DFT results

At the r2SCAN on HSE06 geometries level, a defect pair of an Al vacancy and C replacing Al in alpha-alumina in No. 167 (defect charge -1, electron spin 1/2, point symmetry ~C1) shows a total net spin on aluminum atoms of -0.01 electrons, a total net spin on carbon atoms of 0.00 electrons and a total net spin on oxygen atoms of 1.01 electrons. According to HSE, a defect pair of an Al vacancy and O replacing N in wurtzite aluminum nitride (defect charge -1, electron spin 1/2, point symmetry ~C1) has a total net spin on aluminum atoms of 0.01 electrons, a total net spin on nitrogen atoms of 0.99 electrons and a total net spin on oxygen atoms of 0.00 electrons. According to HSE, Al on Si's site next to N on O's site in α-quartz SiO2 in P3221 (charge +1, spin 1/2, about C1 symmetry) has a total net spin on aluminum atoms of 0.00 electrons, a total net spin on nitrogen atoms of 0.67 electrons, a total net spin on oxygen atoms of 0.32 electrons and a total net spin on silicon atoms of 0.01 electrons.